Calculated properties

AlInN2 (100) [wurtzite (11-20)] grown on CaSnF6 (01-12) by r2SCAN+rVV10 with HSE06 band edges -> hole barrier from AlInN2 into CaSnF6 4.41 eV, electron barrier from CaSnF6 into AlInN2 -1.05 eV
P-43m Cu3TaTe4(110) on Ia-3d Y3Al5O12(110) by r2SCAN+rVV10 with HSE06 band edges -> hole barrier from Cu3TaTe4 into Y3Al5O12 2.60 eV, electron barrier from Y3Al5O12 into Cu3TaTe4 -2.01 eV